DFT results

crystal; space group; case; method; remark; result
Cd2Ni3Si; R-3m; -; PET-OMat-S (machine-learned potential); -; bulk elastic modulus 138 GPa
InGa2N2As; P3m1; at 15 GPa; r2SCAN; -; wavenumber of the lowest-lying optical phonon at the Brillouin zone centre (negative if imaginary) 47.74 cm^-1
Fe3Al2Pb; P-3m1; -; LDA (VWN); -; "near-Fermi-level density of states (DOS, window half-width ≈ 0.2 eV) 1.089 states/eV per atom; spin polarization near the Fermi level -50.48 %; largest local spin magnetic moment μ_spin 0.499 Bohr magnetons"
ZrTiPd; P4/nmm; +1.6% biaxial strain in the (001) plane; optPBE-vdW; -; "near-Fermi-level density of states (DOS, window half-width ≈ 0.2 eV) 0.811 states/eV per atom; strain energy per atom 2.241 meV atom⁻¹; mean in-plane stress σ∥ (positive = tensile) 1.791 GPa"
Ti3Mn; Immm; -; PBEsol; without LO-TO splitting; highest Γ-point phonon frequency 271 cm^-1
Hg3Zn2Te5; I-4m2; +1.2% uniaxial strain along [001]; r2SCAN+D3(BJ); -; calculated Eg^dir 0.274 eV
SnHfSi2O8; C2/m; -; PBEsol; -; E_form -2.61 eV/atom
MgSc2In; Fm-3m; -; r2SCAN; -; "near-Fermi-level density of states (DOS, window half-width ≈ 0.2 eV) 0.777 states/eV per atom; mean magnitude of the group velocity on the Fermi surface 2.714 10⁵ m/s; Drude plasma energy ħω_p averaged over directions 2.904 eV; ρ × λ (directional average) 18.88 10⁻¹⁶ Ω m²"
CoSn2; I4/mcm; +1.2% uniaxial strain along [100]; PET-OMat-S (machine-learned potential); without LO-TO splitting; highest Γ-point phonon frequency 212 cm^-1
AcRhH6; R-3m; -2% biaxial strain in the (0001) plane; WC; -; calculated Eg^dir 2.268 eV
Al2PAs; R3m; -; PET-OMat-S+D3(BJ) (machine-learned potential); -; E_form -0.49 eV/atom
NiAlGa; Amm2; -; PET-OMat-S (machine-learned potential); -; wavenumber of the lowest-lying optical phonon at the Brillouin zone centre (negative if imaginary) 84.66 cm^-1
Ba2SeH2; I4/mmm; -; HSE06; -; wavenumber of the lowest-lying optical phonon at the Brillouin zone centre (negative if imaginary) 70.90 cm^-1
LuAt3; Cmcm; -; r2SCAN+D3(BJ); -; me* 0.56 m₀
Sr2PtCu3; R-3m; -; HSE06; -; "elastic stiffness constant C33 105.4 GPa; elastic stiffness constant C44 29.15 GPa; νH 0.374; vL (polycrystal) 3.309 km/s; polycrystalline transverse sound velocity 1.485 km/s; θD^el 184.2 K"
Pd2Cu; I4/mmm; -; r2SCAN; -; "wavenumber of the lowest-lying optical phonon at the Brillouin zone centre (negative if imaginary) 121.0 cm^-1; ab-plane electron-phonon resistivity at 300 K 5.132 uOhm cm; 300 K lattice-scattering resistivity along c 5.871 uOhm cm; λe-ph 0.188; mean free path of electrons at 300 K 20.71 nm"